Compound, Functional, Remark, Electron barrier [eV], Hole barrier [eV]
Mo₂N (001) on BeO₂H₂ (011), r²SCAN+rVV10 with HSE06 band edges, this method failed a lab check: a barrier's change between two metals on one substrate, 2.11, 5.49
"TiSi₂ (010) [Cmcm] on GaP (100), coincidence cell 2", r²SCAN+rVV10 with HSE06 band edges, this method failed a lab check: a barrier's change between two metals on one substrate, 1.63, 0.580